2H-SnS2 (P-3m1), sheet, 1 layer by PBE+D3(BJ) → VBM depth below vacuum 6.77 eV [measured: SnS2 (P-3m1): ionisation energy = 6.54 eV]